Computed values

| crystal | symmetry | method | result |
|---|---|---|---|
| hafnium aluminum silicide (HfAlSi) | Cmcm | r2SCAN meta-GGA | average volume of hafnium atoms by Bader partitioning 14.8 Å3; average volume of aluminum atoms by Bader partitioning 16.7 Å3; average volume of silicon atoms by Bader partitioning 19.2 Å3 |
| intermetallic La₂Cu₇Al₃ | P2/m | r2SCAN meta-GGA | average volume of lanthanum atoms by Bader partitioning 21.3 Å3; average volume of copper atoms by Bader partitioning 16.7 Å3; average volume of aluminum atoms by Bader partitioning 12.9 Å3 |
| Cu₂InTeS₂ | Cc | r2SCAN meta-GGA | average volume of copper atoms by Bader partitioning 14.7 Å3; average volume of indium atoms by Bader partitioning 20.1 Å3; average volume of tellurium atoms by Bader partitioning 34.3 Å3; average volume of sulfur atoms by Bader partitioning 25.3 Å3 |
| zircon-type neodymium chromate(V) | - | r2SCAN+U | average volume of neodymium atoms by Bader partitioning 15.8 Å3; average volume of chromium atoms by Bader partitioning 7.7 Å3; average volume of oxygen atoms by Bader partitioning 15.6 Å3 |
| C₂₀H₂₂F₆S₂Sb | P1̄ | r2SCAN+rVV10 | average volume of carbon atoms by Bader partitioning 9.0 Å3; average volume of antimony atoms by Bader partitioning 8.2 Å3; average volume of hydrogen atoms by Bader partitioning 6.4 Å3; average volume of sulfur atoms by Bader partitioning 24.5 Å3; average volume of fluorine atoms by Bader partitioning 16.8 Å3 |
| HfNiAs | P-6m2 | r2SCAN meta-GGA | average volume of hafnium atoms by Bader partitioning 13.8 Å3; average volume of nickel atoms by Bader partitioning 14.1 Å3; average volume of arsenic atoms by Bader partitioning 18.9 Å3 |
| scandium zirconium germanide (ScZrGe) | I4/mmm | r2SCAN meta-GGA | average volume of scandium atoms by Bader partitioning 12.7 Å3; average volume of zirconium atoms by Bader partitioning 19.1 Å3; average volume of germanium atoms by Bader partitioning 28.1 Å3 |
| C₆H₆N₂S | P2₁/c | r2SCAN+rVV10 | average volume of carbon atoms by Bader partitioning 10.1 Å3; average volume of hydrogen atoms by Bader partitioning 5.2 Å3; average volume of nitrogen atoms by Bader partitioning 15.5 Å3; average volume of sulfur atoms by Bader partitioning 30.9 Å3 |
| As₈Te₉ | R3̄m | r2SCAN+rVV10 | average volume of arsenic atoms by Bader partitioning 21.4 Å3; average volume of tellurium atoms by Bader partitioning 32.4 Å3 |
| ScAu2Al2 | I4/mmm | r2SCAN meta-GGA | average volume of scandium atoms by Bader partitioning 12.4 Å3; average volume of gold atoms by Bader partitioning 32.4 Å3; average volume of aluminum atoms by Bader partitioning 7.5 Å3 |
| barium silver telluride (BaAg₆Te₄) | Cm | r2SCAN+rVV10 | average volume of silver atoms by Bader partitioning 21.7 Å3; average volume of barium atoms by Bader partitioning 28.2 Å3; average volume of tellurium atoms by Bader partitioning 34.5 Å3 |
| Na2BiMoF8 | P2/m | r2SCAN+U | average volume of sodium atoms by Bader partitioning 8.1 Å3; average volume of bismuth atoms by Bader partitioning 16.7 Å3; average volume of molybdenum atoms by Bader partitioning 12.9 Å3; average volume of fluorine atoms by Bader partitioning 14.4 Å3 |
| Ni2PtIn | I4/mmm | r2SCAN meta-GGA | average volume of nickel atoms by Bader partitioning 11.5 Å3; average volume of platinum atoms by Bader partitioning 18.6 Å3; average volume of indium atoms by Bader partitioning 14.0 Å3 |
| AgInSiSe4 | I-4 | r2SCAN+rVV10 | average volume of silver atoms by Bader partitioning 23.1 Å3; average volume of indium atoms by Bader partitioning 20.9 Å3; average volume of silicon atoms by Bader partitioning 8.7 Å3; average volume of selenium atoms by Bader partitioning 33.8 Å3 |
| lithium scandium osmium oxide (Li₄ScOsO₆) | C2 | r2SCAN meta-GGA | average volume of lithium atoms by Bader partitioning 3.0 Å3; average volume of scandium atoms by Bader partitioning 8.0 Å3; average volume of osmium atoms by Bader partitioning 10.7 Å3; average volume of oxygen atoms by Bader partitioning 13.7 Å3 |
| iron tantalum sulfide (FeTa₂S₅) | Cmcm | r2SCAN+rVV10 | average volume of iron atoms by Bader partitioning 11.2 Å3; average volume of tantalum atoms by Bader partitioning 12.0 Å3; average volume of sulfur atoms by Bader partitioning 24.5 Å3 |
| intermetallic YSc₄Rh₂ | P2₁/m | r2SCAN meta-GGA | average volume of yttrium atoms by Bader partitioning 18.9 Å3; average volume of scandium atoms by Bader partitioning 15.5 Å3; average volume of rhodium atoms by Bader partitioning 36.1 Å3 |
| intermetallic Nb₃Fe₂ | P4/mmm | r2SCAN meta-GGA | average volume of niobium atoms by Bader partitioning 15.7 Å3; average volume of iron atoms by Bader partitioning 14.9 Å3 |
| β-AuSe | C2/m | r2SCAN+rVV10 | average volume of gold atoms by Bader partitioning 23.7 Å3; average volume of selenium atoms by Bader partitioning 23.2 Å3 |
| SrPdAu | Imma | r2SCAN meta-GGA | average volume of strontium atoms by Bader partitioning 18.2 Å3; average volume of palladium atoms by Bader partitioning 21.8 Å3; average volume of gold atoms by Bader partitioning 24.1 Å3 |
| C₁₇H₁₅BrO₄ | P1̄ | r2SCAN+rVV10 | average volume of carbon atoms by Bader partitioning 9.8 Å3; average volume of hydrogen atoms by Bader partitioning 6.4 Å3; average volume of oxygen atoms by Bader partitioning 14.4 Å3; average volume of bromine atoms by Bader partitioning 36.3 Å3 |
| intermetallic CrCo₂Pd₆ | Fmmm | r2SCAN meta-GGA | average volume of chromium atoms by Bader partitioning 10.2 Å3; average volume of cobalt atoms by Bader partitioning 11.0 Å3; average volume of palladium atoms by Bader partitioning 15.8 Å3 |
| Mn3C2 | Pnma | r2SCAN meta-GGA | average volume of manganese atoms by Bader partitioning 8.7 Å3; average volume of carbon atoms by Bader partitioning 9.8 Å3 |
| intermetallic La₂YPd₂ | P4/mbm | r2SCAN meta-GGA | average volume of lanthanum atoms by Bader partitioning 24.6 Å3; average volume of yttrium atoms by Bader partitioning 24.4 Å3; average volume of palladium atoms by Bader partitioning 29.3 Å3 |